Calculated properties

Crystal & Symmetry & System & Functional & Remark & Result \\
\hline
HCOOH on the AlN(0001) surface with 3/4 ML NH2 and 1/4 ML NH3 on the top Al atoms & - & coverage 1.00 per nm², reacted: split into CHO2 (unbound) and H (on N), 1 O-H bond opened & ωB97M-V//r²SCAN+rVV10 & not checked against measurements; the slab has an unscreened polarization field; other products may be lower & reactive adsorption energy E_ads vs. gas-phase adsorbate (more negative = stronger binding) -0.82 eV \\
the reaction H2* + Cl* → HCl* + H* on Mo(110) precovered with 8.9 Cl per nm² & - & 1.12 nm² cell & optB88-vdW//rev-vdW-DF2 & the same calculation in rev-vdW-DF2 missed its lab check on clean surfaces' barriers; the barrier may be too high, as the path starts above the reactants' lowest state; the layer rearranges into a higher form than its reference, and a lower one may exist & reaction barrier referenced to the separately adsorbed reactants 0.95 eV \\
sapphire (Al2O3) & - & - & HSE06 (partly with r²SCAN force constants) & - & maximum phonon frequency 27.1 THz; angle-averaged slow transverse acoustic (STA) wave speed 6.18 km s⁻¹; fast S-wave velocity VS1 averaged over propagation directions 6.70 km s⁻¹; longitudinal speed of sound vL averaged over all directions 11.0 km s⁻¹ \\
amorphous SiO2 with 4.1×10¹⁴ OH/cm² & - & reaction O-H* + BCl3 → O-BCl2* + HCl (first ligand exchange), 1.45 nm² supercell & transition-state theory on HSE06-D3(BJ)//r²SCAN+rVV10 & r2SCAN+rVV10 missed its lab check on barriers; one patch of a glass that a learned potential made & log10 k (s⁻¹) for barrier crossing from the adsorbed state, 100 °C 8.2; log10 k (s⁻¹) for barrier crossing from the adsorbed state, 200 °C 9.2; log10 k (s⁻¹) for barrier crossing from the adsorbed state, 300 °C 9.9; log10 k (s⁻¹) for barrier crossing from the adsorbed state, 400 °C 10.3 \\
adsorbed BC on Si-terminated CoSi2(111) & - & - & RPBE//rev-vdW-DF2 & the same calculation in rev-vdW-DF2 missed its lab check & formation energy (gas-phase references: BH3, CH4, H2) 1.99 eV \\
amorphous Ga-Zn mixed oxide with a molar Ga-to-Zn ratio of 1:5 & - & Zn atom (bonded to 4 O; 3.42 Å from the defect) at an O vacancy (charge 0; the missing O was bonded to 4 Zn; nearest metals Zn at 1.5 Å, Zn at 1.7 Å, Zn at 2.0 Å, Zn at 2.1 Å and Zn at 2.8 Å) & HSE06 on r²SCAN geometries & such values missed their lab check; a learned potential made the glass & C_Q (e²qQ/h) of ⁶⁷Zn -23.5 MHz \\
amorphous In2O3 & - & In atom (neighbours O at 2.08, 2.11, 2.11, 2.15 and 2.21 Å; nearest metal In at 3.12 Å; 2.4 Å from the defect) at interstitial H (charge +1; as a hydroxyl; nearest metals In at 2.4 Å, In at 2.4 Å, In at 2.8 Å, In at 2.9 Å and In at 3.3 Å) & HSE06 ΔSCF on r²SCAN geometries & not checked against measurements; a learned potential made the glass; without the cell's charged background, about 0.2 eV higher per unit of positive charge & EB(In 3d) − ⟨EB(In 3d, defect-free film)⟩ 0.12 eV \\
initially bare wurtzite ZnO(10-10), after replacing 0.7 O per nm² by 2 F each & - & reaction O(surface) + F2(g) → 2 F(surface) + 1/2 O2(g), 1.34 nm² cell & r²SCAN+rVV10 & not checked against measurements & mean reaction energy between zero coverage and this coverage -4.84 eV \\
initially clean m-ZrO2(-111) with an adsorbed HCl density of 10.5 × 10¹⁴ cm⁻² & - & 1.33 nm² supercell & r²SCAN+rVV10 & a rebuilt layer, which a real surface needn't reach & q_Zr from Bader analysis before modification, averaged over surface Zr that will bond to 1 added Cl 2.65 e; mean net atomic charge (Bader) after modification, surface Zr with 1 added Cl neighbors 2.65 e; average backbond length to O before the modification for surface Zr bound to 1 of the added Cl (intact backbonds only) 2.160 angstrom; avg. Zr-O back bond length, modified surface, intact bonds, surface Zr with 1 added Cl 2.148 angstrom \\
tetragonal Ti2N & P4_2/mnm & C diffusing interstitially, in its equilibrium configuration C kicks out a host N atom and occupies its site & RPBE on rescaled r²SCAN geometries & not checked against measurements; the lowest interstitial has a host atom off its site, which may take a high barrier to reach; in the undisturbed crystal it would dissolve less, bind to vacancies much more strongly and perhaps move faster; reaching this path from the most stable site may cost more & [001] migration barrier ΔE_mig without zero-point vibrational energy (ZPVE) 0.82 eV; migration energy Em along [001] including r2SCAN ZPE 0.80 eV \\
P_Cu defect 1.2 Å below the Cu(110) surface & - & P does not stay on-site when relaxed & BEEF-vdW on rescaled rev-vdW-DF2 geometries & the same calculation in rev-vdW-DF2 missed its lab check on pure metals & substitution energy of P for Cu (P referenced to gas-phase PH3 minus 3/2 H2, Cu to solid Cu) -0.29 eV; ΔE_seg (this site minus the equivalent site at 3.7 Å depth) -0.38 eV \\
m-HfO2 & - & Se incorporated on the O sublattice (Se_O), O site in a shell of 4 Hf, mean radius 2.20 Å, charge states +4 and +3 with net moments of 0 μB and 1 μB respectively, the +3 state being metastable & HISS & it has rearranged away from the named sites; one charge is never the lowest (negative U); an unsure charge correction; the host also self-traps holes; such values missed their lab check & FWHM at 0 K of the luminescence from hole capture by a centre of charge +3 0.61 eV \\